Calculated properties

Crystal; Space group; System; Theory; Remark; Result
W2Pt3; I4/mmm; on the lattice of V2Pt3; optB88-vdW; -; density of states within about 0.2 eV of the Fermi energy 0.823 states/eV per atom
Sr₂ZrRuO₆; Fm3̄m, #225; -; PBEsol+SOC; -; "density of states within about 0.2 eV of the Fermi energy 0.267 states/eV per atom; maximum site-projected spin moment 1.392 μB; maximum absolute site-resolved orbital moment m_orb 0.048 μB"
V2C; I4/mcm; -; MS-PBEl; -; density of states within about 0.2 eV of the Fermi energy 0.436 states/eV per atom
ScRhSnAl4; P4/mmm; on the lattice of ScRhGaAl4; MS0; -; density of states within about 0.2 eV of the Fermi energy 0.318 states/eV per atom
W2GeSn3; Cm; +6.75% shear strain between [010] and [001]; PBEsol; -; "density of states within about 0.2 eV of the Fermi energy 0.308 states/eV per atom; strain energy per atom 35.88 meV atom⁻¹; shearing stress 9.409 GPa"
Pt₂Si₃; P6₃/mmc, #194; at 4 GPa; LDA; -; density of states within about 0.2 eV of the Fermi energy 0.277 states/eV per atom
WCo₇; Fm3̄m, #225; -; v2-sregTM; -; "density of states within about 0.2 eV of the Fermi energy 0.837 states/eV per atom; degree of spin polarisation around EF -71.04 %; maximum site-projected spin moment 2.027 μB"
Nb₂RuMo; P4/mmm, #123; -; PBEsol; -; "density of states within about 0.2 eV of the Fermi energy 0.477 states/eV per atom; mean Fermi velocity ⟨vF⟩ 3.971 10⁵ m/s; νH 0.324; isotropic aggregate VP 6.144 km s⁻¹; polycrystalline transverse sound velocity 3.138 km s⁻¹; Debye temperature from elastic constants 416.5 K"
SmIn₂O₄Cl; P4/mmm, #123; on the lattice of SmBi2O4Cl; SOGGA; -; "density of states within about 0.2 eV of the Fermi energy 0.601 states/eV per atom; degree of spin polarisation around EF 90.94 %; maximum site-projected spin moment 4.924 μB"
MnIrNiAl; Pmmm; -; LDA; -; "density of states within about 0.2 eV of the Fermi energy 0.514 states/eV per atom; mean Fermi velocity ⟨vF⟩ 3.699 10⁵ m/s; degree of spin polarisation around EF 16.29 %; G_Hill 84.42 GPa; modulus of elasticity (Hill average) 225.1 GPa; maximum site-projected spin moment 3.271 μB"
ZrNbCoSi₂; I4̄m2, #119; -; PBEsol+SOC; -; "density of states within about 0.2 eV of the Fermi energy 0.739 states/eV per atom; maximum site-projected spin moment 1.070 μB; maximum absolute site-resolved orbital moment m_orb 0.037 μB"
diantimony tritelluride; R3̄m, #166; on the lattice of Pt2Te3; rev-vdW-DF2; doubtful; density of states within about 0.2 eV of the Fermi energy 0.401 states/eV per atom